formula & symmetry & theory & bulk modulus [GPa] \\
\hline
La₃CuGe₃ & Imm2 & r²SCAN & 70 \\
BaAs₂P & C2/m & r²SCAN & 41 \\
CsCl-type YRh & - & r²SCAN & 117 \\
Ba₂Ga₃Ge & Fmmm & r²SCAN & 45 \\